Simulation summary

When PtAlCu2 (I-4m2) is calculated with DFT (PBEsol), the volume is 12.9 Å³ per atom.